| Formula | System | Functional | Remark | Result |
|---|---|---|---|---|
| low-cristobalite SiO2 (101) facet terminated by single silanols at 4.9/nm² | C atom (in C2F3O2; bonded to 2 O and C) of the adsorbed product of the step OH* + CF3COOH → O2CCF3* + H2O, adsorbed at a surface density of 0.61 × 10¹⁴ per cm² | r2SCAN+rVV10 | the product may have lower forms | shortest bond length C-O 1.20 Å; longest bond length C-O 1.32 Å; bond length C-C 1.55 Å; height above the adsorbate-free surface's top heavy atom 1.1 Å |
| wurtzite AlN co-doped with Zn (25% of cation sites) and Si (25% of cation sites) | fully relaxed Al24Zn12Si12N48 supercell, one special quasi-random structure | HSE06 | - | static permittivity perpendicular to c (at fixed strain) 8.81; static permittivity along c (at fixed strain) 9.79 |
| a-SiCN:H (39 at.% H, Si36N22C28H54) | one CH4 molecule, transition state at the bottleneck of one cell, ring of 13 Si, 10 C and 3 N atoms, centered 1.67 Å from the nearest atom of the unperturbed glass, shortest contact H–H 1.75 Å | r2SCAN+rVV10 | the glass is a bond-switching model | harmonic wavenumber of the guest with the glass held still (7th highest mode) 1350 cm-1; harmonic wavenumber of the guest with the glass held still (8th highest mode) 1340 cm-1; harmonic wavenumber of the guest with the glass held still (9th highest mode) 1310 cm-1; harmonic wavenumber of the guest with the glass held still (10th highest mode) 420 cm-1; harmonic wavenumber of the guest with the glass held still (11th highest mode) 360 cm-1; harmonic wavenumber of the guest with the glass held still (12th highest mode) 280 cm-1 |
| Co(CH2CHCH2)(CO) on the mixed cobalt/silicon-terminated CoSi2 (110) surface | - | rev-vdW-DF2 | - | shortest bond from adsorbate Co to surface Si 2.19 Å; shortest bond from adsorbate Co to surface Co 2.47 Å; shortest bond from adsorbate C to surface Co 2.26 Å; shortest bond from adsorbate C to surface Si 2.02 Å; longest Co-C bond length within the adsorbate 2.12 Å; longest C-C bond length within the adsorbate 1.52 Å |
| gaseous Nb(NMe2)2 | name: bis(dimethylamido)niobium | binary-encounter-Bethe (BEB) theory on Hartree-Fock orbitals with an ωB97M-V threshold | not checked against measurements; Hartree-Fock's electronic state may differ from DFT's | electron-impact ionization rate coefficient (Maxwellian electrons, kT = 2 eV) 1.9e-15 m³/s; electron-impact ionization rate coefficient (Maxwellian electrons, kT = 3 eV) 9e-15 m³/s; electron-impact ionization rate coefficient (Maxwellian electrons, kT = 5 eV) 4e-14 m³/s; electron-impact ionization rate coefficient (Maxwellian electrons, kT = 10 eV) 1.7e-13 m³/s |
| 3C-SiC | Te_{C} defect | r2SCAN with HSE06 band edges | an unsure finite-size correction | transition level above valence band (+2/+1) 1.94 eV; transition level below conduction band (+2/+1) 0.29 eV |
| aqueous [Cd(C6H4N3)(H2O)5]⁺ | octahedral, singlet, ligand bound by 1 ring N; ligand, in any protonation state: benzotriazole | ωB97M-V/SMD//B3LYP-D4 with 12 explicit outer waters | - | total intrinsic atomic orbital charge on the outer waters 0.31 e |
| an isolated pair of neutral H and Sr atoms | lowest electronic state found, relative to the separate atoms | scalar-relativistic ωB97M-V | not checked against measurements | interaction energy (0.25 Å apart) 502.2 eV; interaction energy (0.3 Å apart) 344.2 eV; interaction energy (0.35 Å apart) 249.1 eV; interaction energy (0.4 Å apart) 186.3 eV; interaction energy (0.45 Å apart) 141.8 eV; interaction energy (0.5 Å apart) 108.9 eV |
| Ruddlesden-Popper-type Sr5Ti4O13 | (001) film clamped to the lattice of SrMoO3, space group Cmc21, the ideal Ruddlesden-Popper cell's axes a ≤ b | PBEsol | not checked against measurements | mean polar displacement of Ti along a 0.088 Å; mean polar displacement of Ti along b 0.088 Å; mean polar displacement of Ti along c 0.000 Å |
| a-InGaZnO4 with interstitial Cl | Fermi energy at EC, chemical potential set by ½Cl2 | HSE06 (relaxed in HSE06) | a learned potential made the glass; not checked against measurements | standard deviation over sites of the formation energy (charge -1) 0.48 eV |
| H2 on the mixed hafnium/nitrogen-terminated HfN (100) surface | - | RPBE//rev-vdW-DF2 | the same calculation in rev-vdW-DF2 missed its lab check; the program warned about an electronic state | adsorption energy (negative if bound) 0.05 eV |
| wurtzite Al0.75Sc0.25N:Hf with 6.25% cation-site substitution and 2.08% of cation sites vacant for charge compensation | (0001) thin film under -3% biaxial strain, one quasirandom Al32Sc12Hf3N48 supercell, monodomain state | r2SCAN | not checked against measurements | piezoelectric constant e33 1.75 C/m²; piezoelectric constant e31 -0.75 C/m²; piezoelectric constant e15 -0.44 C/m²; piezoelectric constant e31,f of a clamped film -1.60 C/m² |